Calculated properties

HgGe2SnTe5 [No. 156] was studied in optB88-vdW, where its enthalpy of formation equals -0.08 eV/atom.
Within MACE-MPA-0+D3(BJ) (machine-learned potential), LuGaO3 [No. 161] is found to have a Voigt–Reuss–Hill shear modulus of 68.45 GPa, a VRH-averaged elastic modulus E of 179.5 GPa, an elastic stiffness c11 of 299.8 GPa, an elastic stiffness c12 of 160.1 GPa, an elastic stiffness c13 of 97.74 GPa and an elastic stiffness c33 of 186.8 GPa.
MoHfCN [No. 174] was studied in PW91, where its enthalpy of formation equals -0.78 eV/atom.
Within DFT-r2SCAN, Ta3ZrSi4 [No. 25] (at 12 GPa) is found to have a density of states N(E) averaged over approximately EF ± 0.2 eV of 0.374 states/eV per atom.
Within DFT (LDA), ordered AlP0.5As0.5 [No. 160] is found to have a hole effective mass mh* harmonically averaged over directions of 0.275 m0.
YGdSi4 [No. 119] was studied in MACE-MPA-0 (machine-learned potential), where its Voigt–Reuss–Hill shear modulus equals 36.18 GPa, its VRH-averaged elastic modulus E equals 95.62 GPa, its elastic stiffness c11 equals 109.4 GPa, its elastic stiffness c12 equals 72.60 GPa, its elastic stiffness c13 equals 74.02 GPa and its elastic stiffness c33 equals 152.8 GPa.
Within DFT-PBEsol, VNb4TiN6 [No. 25] is found to have an average volume per atom of 10.0 A^3/atom.
Within vdW-DF-C09, CdPbSSe [No. 160] (at 4 GPa) is found to have a lowest zone-center optical phonon frequency (negative if imaginary) of 81.02 cm^-1.